We ran r²SCAN on Magnéli phase V₅O₉ and found that its D_calc is 4.74 g cm⁻³, its E_hull (compound itself excluded from the hull) is -1 meV/atom and its cohesive energy of the solid is 6.16 eV atom⁻¹.
We ran r²SCANh on WMo₂O₈ (No. 164) and found that its D_calc is 4.88 g cm⁻³ and its E_hull (compound itself excluded from the hull) is 116 meV/atom.
When Pd₅Ag₄ (No. 139) is calculated with r²SCAN, the D_calc is 11.21 g cm⁻³, the E_hull (compound itself excluded from the hull) is 10 meV/atom, the cohesive energy of the solid is 3.61 eV atom⁻¹ and the density of states at the Fermi level is 0.46 per eV per atom.
We ran r²SCAN on NbCoRu₂ (No. 38) and found that its D_calc is 10.56 g cm⁻³, its E_hull (compound itself excluded from the hull) is 112 meV/atom, its cohesive energy of the solid is 6.02 eV atom⁻¹ and its density of states at the Fermi level is 1.12 per eV per atom.
We ran r²SCAN+rVV10 on Sc₂RhIn (No. 123) and found that its D_calc is 6.60 g cm⁻³, its E_hull (compound itself excluded from the hull) is 31 meV/atom, its cohesive energy of the solid is 5.01 eV atom⁻¹ and its density of states at the Fermi level is 0.62 per eV per atom.
We ran r²SCAN on Hf4CN (I41md) and found that its D_calc is 12.95 g cm⁻³, its E_hull (compound itself excluded from the hull) is 38 meV/atom, its cohesive energy of the solid is 7.35 eV atom⁻¹ and its density of states at the Fermi level is 0.42 per eV per atom.
We ran r²SCAN on Ca₄Al₂Si₂O₁₁ (No. 5) and found that its D_calc is 3.62 g cm⁻³, its E_hull (compound itself excluded from the hull) is 34 meV/atom and its cohesive energy of the solid is 6.24 eV atom⁻¹.
We ran r²SCAN on TiSnO₄ (No. 109) (treated as non-magnetic) and found that its D_calc is 5.66 g cm⁻³ and its cohesive energy of the solid is 5.77 eV atom⁻¹.
When SrZnCo(PO4)2 (P-1) is calculated with r²SCAN+U, the D_calc is 4.32 g cm⁻³ and the E_hull (compound itself excluded from the hull) is 10 meV/atom.
We ran GGA-PBEsol on Sr8Bi5As (I-4) and found that its D_calc is 6.19 g cm⁻³, its E_hull (compound itself excluded from the hull) is 33 meV/atom and its density of states at the Fermi level is 0.77 per eV per atom.
When LiMnCl3 (C2/m) is calculated with r²SCAN, the D_calc is 2.66 g cm⁻³, the E_hull (compound itself excluded from the hull) is 20 meV/atom and the cohesive energy of the solid is 3.52 eV atom⁻¹.
When Tm₄NiAl (No. 216) is calculated with r²SCAN, the D_calc is 8.98 g cm⁻³, the E_hull (compound itself excluded from the hull) is -14 meV/atom and the density of states at the Fermi level is 0.91 per eV per atom.